{"formula": "reaction CN* → C* + N* on Ru/Si-terminated CsCl-type RuSi(110) precovered with 14.4 Si per nm²", "case": "0.97 nm² cell", "xc": "harmonic transition-state theory on optB88-vdW//rev-vdW-DF2", "remark": "the same calculation in rev-vdW-DF2 missed its lab check on clean surfaces' barriers; the surface itself rearranges; only an estimate, as no saddle converged", "lg(k_rev/s⁻¹) at 300 °C, site-normalised, unit coverages": -13.0}
{"formula": "SiH2Cl_ad → SiHCl_ad + H_ad on the (010) facet of ScSi terminated by both Sc and Si (axis lengths c < a < b)", "xc": "harmonic transition-state theory on optB88-vdW//rev-vdW-DF2", "remark": "the same calculation in rev-vdW-DF2 missed its lab check on barriers; a pose with a barely broken bond is lower; the barrier may be far too high, as the top wasn't joined to the reactant; no saddle, as the path falls straight to the products", "lg(k_rev/s⁻¹) at 300 °C, site-normalised, unit coverages": 9.4}
{"formula": "dissociation of adsorbed HCOOH into adsorbed HCOO and H on C2H5-precovered Ru(10-15) (5.9 C2H5 per nm²)", "case": "1.35 nm² cell", "xc": "harmonic transition-state theory on rev-vdW-DF2", "remark": "this method missed its lab check on clean surfaces' barriers; the layer rearranges into a lower form than its reference; the layer rearranges into a higher form than its reference, and a lower one may exist; the layer has a lower arrangement that the search missed; the search may have missed a lower arrangement of the layer", "lg(k_rev/s⁻¹) at 300 °C, site-normalised, unit coverages": 2.1}
{"formula": "scission of SiH3CH3* into CH3* and SiH3* on Si-terminated MoSi2 (112) in its tetragonal form, precovered with 1.8 C6H6 per nm²", "case": "1.65 nm² cell", "xc": "harmonic transition-state theory on RPBE//rev-vdW-DF2", "remark": "an adsorbed state may be short-lived", "lg(k_rev/s⁻¹) at 300 °C, site-normalised, unit coverages": -8.2}
{"formula": "the reaction NiCl2* + SiH3* → NiCl* + SiH3Cl* on Ni/Si-terminated NiSi(010) (axes b < a < c)", "xc": "harmonic transition-state theory on r2SCAN+rVV10//rev-vdW-DF2", "remark": "the same calculation in rev-vdW-DF2 missed its lab check on barriers", "lg(k_rev/s⁻¹) at 300 °C, site-normalised, unit coverages": 9.3}
{"formula": "the reaction Al(EtCp)(CH3)2* → Al(CH3)2* + (EtCp)* on Al/Ru-terminated RuAl(110)", "xc": "harmonic transition-state theory on rev-vdW-DF2", "remark": "this method missed its lab check on barriers; further bonds break past the saddle", "lg(k_rev/s⁻¹) at 300 °C, site-normalised, unit coverages": 8.5, "reactive sticking coefficient at 300 °C (log10)": 0.0}
{"formula": "surface reaction SiH3Cl* → SiH2Cl* + H* on CoSi (100), Co/Si-terminated, carrying 1.9 Cp per nm² beforehand", "case": "1.56 nm² cell", "xc": "harmonic transition-state theory on r2SCAN+rVV10//rev-vdW-DF2", "remark": "the same calculation in rev-vdW-DF2 missed its lab check on clean surfaces' barriers; the slab's lower magnetic state isn't used", "lg(k_rev/s⁻¹) at 300 °C, site-normalised, unit coverages": 6.7, "log10(reaction probability per collision from the gas) at 300 °C, site blocking by the layer ignored": 0.0}
{"formula": "CO_ad → Cad + O_ad on Al/Co-terminated CoAl(110)", "xc": "harmonic transition-state theory on optB88-vdW//rev-vdW-DF2", "remark": "the same calculation in rev-vdW-DF2 missed its lab check on barriers", "lg(k_rev/s⁻¹) at 300 °C, site-normalised, unit coverages": -1.9}
{"formula": "the reaction O2* → 2 O* on Si-terminated tetragonal WSi2(112) precovered with 12.9 O per nm²", "case": "1.24 nm² cell", "xc": "harmonic transition-state theory on RPBE//rev-vdW-DF2", "remark": "the surface itself rearranges; the layer rearranges into a higher form than its reference, and a lower one may exist; may include a further rebuilding of the surface", "lg(k_rev/s⁻¹) at 300 °C, site-normalised, unit coverages": -26.5}
{"formula": "elementary step N2H4* → NH2NH* + H* on F-covered Mo(321) with 10.8 preadsorbed F atoms per nm²", "case": "1.11 nm² cell", "xc": "harmonic transition-state theory on rev-vdW-DF2", "remark": "this method missed its lab check on clean surfaces' barriers", "lg(k_rev/s⁻¹) at 300 °C, site-normalised, unit coverages": 3.3}
{"formula": "the reaction MoN(PF3)2* → MoN(PF3)* + PF3* on Mo/N-terminated β-Mo2N(001)", "xc": "harmonic transition-state theory on optB88-vdW//rev-vdW-DF2", "remark": "the same calculation in rev-vdW-DF2 missed its lab check on barriers; a ligand is bound by another atom than usual; the barrier may be too low, as DFT didn't follow the whole path; an earlier saddle may be higher", "lg(k_rev/s⁻¹) at 300 °C, site-normalised, unit coverages": 5.4}
{"formula": "the reaction Ni(CH3CH(CH3)NCHCHNC(CH3)CH3)(iPr-dad)* → Ni(iPr-dad)* + CH3CH(CH3)NCHCHNC(CH3)CH3* on Ni(111)", "case": "iPr-dad: 1,4-diisopropyl-1,4-diazabutadiene", "xc": "harmonic transition-state theory on rev-vdW-DF2", "remark": "this method missed its lab check on barriers; the saddle has no imaginary mode on a rigid slab; close to its periodic image, so may depend on the cell's size", "lg(k_rev/s⁻¹) at 300 °C, site-normalised, unit coverages": 1.2}
{"formula": "reaction IrF* → Ir* + F* on Al/Ir-terminated IrAl(110) precovered with 15.6 Al per nm²", "case": "1.02 nm² cell", "xc": "harmonic transition-state theory on r2SCAN+rVV10//rev-vdW-DF2", "remark": "the same calculation in rev-vdW-DF2 missed its lab check on clean surfaces' barriers; the surface itself rearranges; no saddle, as the path falls straight to the products", "lg(k_rev/s⁻¹) at 300 °C, site-normalised, unit coverages": 5.0}
{"formula": "the reaction BH3* → BH2* + H* on Ir(211) precovered with 1.6 hfac per nm²", "case": "1.82 nm² cell, hfac: hexafluoroacetylacetonate", "xc": "harmonic transition-state theory on RPBE//rev-vdW-DF2", "remark": "an adsorbed state may be short-lived; no saddle, as the path falls straight to the products; may be too fast, as any rise to the separated fragments isn't counted; a reactant or product has no intact minimum; further bonds break past the saddle", "lg(k_rev/s⁻¹) at 300 °C, site-normalised, unit coverages": 10.5}
{"formula": "reaction Al(CH3)3* → Al(CH3)2* + CH3* on Al/Ni-terminated NiAl(110) precovered with 3.7 (Cp) per nm²", "case": "1.64 nm² cell", "xc": "harmonic transition-state theory on RPBE//rev-vdW-DF2", "remark": "an adsorbed state may be short-lived; the barrier may be too high, as the path starts above the reactants' lowest state; the saddle has no imaginary mode on a rigid slab; the saddle is mainly another motion than the bond's breaking", "lg(k_rev/s⁻¹) at 300 °C, site-normalised, unit coverages": 3.8}
{"formula": "the reaction CH3CCHNCH3* → CH3NCHCCH2* + H* on Al/Cu-terminated θ-CuAl2(101)", "xc": "harmonic transition-state theory on optB88-vdW//rev-vdW-DF2", "remark": "the same calculation in rev-vdW-DF2 missed its lab check on barriers", "lg(k_rev/s⁻¹) at 300 °C, site-normalised, unit coverages": 3.2}
{"formula": "reaction Rh(C2H4)2(Cp)* → Rh(C2H4)(Cp)* + C2H4* on Rh(100)", "xc": "harmonic transition-state theory on r2SCAN+rVV10//rev-vdW-DF2", "remark": "the same calculation in rev-vdW-DF2 missed its lab check on barriers; a bond is so stretched that an adsorbate may be little more than its pieces; a pose with a barely broken bond is lower; an earlier saddle may be higher", "lg(k_rev/s⁻¹) at 300 °C, site-normalised, unit coverages": 3.4}
{"formula": "reaction Ti(CH3)Cl3* + SiCl3* → Ti(CH3)Cl2* + SiCl4* on Si-terminated C49-TiSi2(021) (axes a < c < b)", "xc": "harmonic transition-state theory on r2SCAN+rVV10//rev-vdW-DF2", "remark": "the same calculation in rev-vdW-DF2 missed its lab check on barriers; the surface itself rearranges; the path may rise further; only an estimate, as no saddle converged; further bonds break past the saddle", "lg(k_rev/s⁻¹) at 300 °C, site-normalised, unit coverages": 9.7}
{"formula": "reaction Zr(N(CH3)2)3(Cp)* + H* → Zr(N(CH3)2)3* + CpH* on Al-terminated D023-ZrAl3(110)", "xc": "harmonic transition-state theory on optB88-vdW//rev-vdW-DF2", "remark": "the same calculation in rev-vdW-DF2 missed its lab check on barriers; a lower path, on which other bonds change too, may exist", "lg(k_rev/s⁻¹) at 300 °C, site-normalised, unit coverages": -3.4}
{"formula": "reaction WF6* + H* → WF5* + HF* on the W(110) surface", "xc": "harmonic transition-state theory on optB88-vdW//rev-vdW-DF2", "remark": "the same calculation in rev-vdW-DF2 missed its lab check on barriers; only an estimate, as no saddle converged; further bonds break past the saddle", "lg(k_rev/s⁻¹) at 300 °C, site-normalised, unit coverages": 4.2}
{"formula": "CH3Br* → CH3* + Br* on the Si-terminated Mo5Si3(110) surface", "xc": "harmonic transition-state theory on RPBE//rev-vdW-DF2", "lg(k_rev/s⁻¹) at 300 °C, site-normalised, unit coverages": -2.0, "reactive sticking coefficient at 300 °C (log10)": -4.9}
{"formula": "reaction SiH2Cl2* → SiH2Cl* + Cl* on Si-terminated PtSi(011) (axes b < a < c) precovered with 6.3 Cl per nm²", "case": "1.58 nm² cell", "xc": "harmonic transition-state theory on r2SCAN+rVV10//rev-vdW-DF2", "remark": "the same calculation in rev-vdW-DF2 missed its lab check on clean surfaces' barriers; the layer rearranges into a higher form than its reference, and a lower one may exist; the surface itself rearranges; the barrier may be too high, as the path starts above the reactants' lowest state", "lg(k_rev/s⁻¹) at 300 °C, site-normalised, unit coverages": -0.9}
{"formula": "Cl transfer to the surface (SiCl2* → SiCl* + Cl*) on the Si-terminated Mo3Si(110) slab with a preadsorbed C layer of 8.9 atoms nm⁻²", "case": "1.35 nm² cell", "xc": "harmonic transition-state theory on optB88-vdW//rev-vdW-DF2", "remark": "the same calculation in rev-vdW-DF2 missed its lab check on clean surfaces' barriers; the surface itself rearranges; the layer rearranges into a higher form than its reference, and a lower one may exist; the saddle has no imaginary mode on a rigid slab; may include a further rebuilding of the surface", "lg(k_rev/s⁻¹) at 300 °C, site-normalised, unit coverages": 8.4}
{"formula": "reaction Hf(MeCp)2(NH)* → Hf(MeCp)(NH)* + (MeCp)* on Hf/N-terminated HfN(100)", "xc": "harmonic transition-state theory on r2SCAN+rVV10//rev-vdW-DF2", "remark": "the same calculation in rev-vdW-DF2 missed its lab check on barriers", "lg(k_rev/s⁻¹) at 300 °C, site-normalised, unit coverages": 8.3}
{"formula": "Ta(CH3O)5(NH2)* dissociation into Ta(CH3O)4(NH2)* + CH3O* on the nitrogen-terminated (10-11) surface of ε-TaN", "xc": "harmonic transition-state theory on rev-vdW-DF2", "remark": "this method missed its lab check on barriers; a bond is so stretched that an adsorbate may be little more than its pieces; an earlier saddle may be higher; no saddle was found on the path", "lg(k_rev/s⁻¹) at 300 °C, site-normalised, unit coverages": -7.3}
{"formula": "SiI3* → SiI2* + I* on Si-terminated HfSi(210) (b < c < a)", "xc": "harmonic transition-state theory on rev-vdW-DF2", "remark": "this method missed its lab check on barriers; further bonds break past the saddle", "lg(k_rev/s⁻¹) at 300 °C, site-normalised, unit coverages": 8.6}
{"formula": "reaction HCOOH* + F* → HCOO* + HF* on the Pt(111) surface", "xc": "harmonic transition-state theory on RPBE//rev-vdW-DF2", "lg(k_rev/s⁻¹) at 300 °C, site-normalised, unit coverages": 6.2}
{"formula": "reaction Al(N(CH3)2)2(Cp)* → Al(N(CH3)2)2* + (Cp)* on Al/Cu-terminated η2-CuAl(001) (axes b < c < a)", "xc": "harmonic transition-state theory on optB88-vdW//rev-vdW-DF2", "remark": "the same calculation in rev-vdW-DF2 missed its lab check on barriers; the barrier may be too low, as DFT didn't follow the whole path", "lg(k_rev/s⁻¹) at 300 °C, site-normalised, unit coverages": 3.2, "reactive sticking coefficient at 300 °C (log10)": 0.0}
{"formula": "H elimination from adsorbed SiH2I2 to adsorbed SiHI2 on Si-terminated IrSi(011) (lattice axes b < a < c) carrying 7.6 preadsorbed Si/nm²", "case": "1.57 nm² cell", "xc": "harmonic transition-state theory on RPBE//rev-vdW-DF2", "lg(k_rev/s⁻¹) at 300 °C, site-normalised, unit coverages": -3.7, "reactive sticking coefficient at 300 °C (log10)": -9.2}
{"formula": "the reaction Cu(hfac)(cod)* + O* → Cu(cyclo[CH2CH2CHCHCH2CHCHCH])(hfac)* + OH* on Cu(111)", "case": "cod: 1,5-cyclooctadiene, hfac: hexafluoroacetylacetonate", "xc": "harmonic transition-state theory on optB88-vdW//rev-vdW-DF2", "remark": "the same calculation in rev-vdW-DF2 missed its lab check on barriers", "lg(k_rev/s⁻¹) at 300 °C, site-normalised, unit coverages": 7.0}
{"formula": "CH3N* dissociation to CH3* + N* on the Ti5Si3(0001) surface exposing both Si and Ti", "xc": "harmonic transition-state theory on RPBE//rev-vdW-DF2", "remark": "the program warned about an electronic state; an adsorbed atom has sunk below the surface", "lg(k_rev/s⁻¹) at 300 °C, site-normalised, unit coverages": -19.4}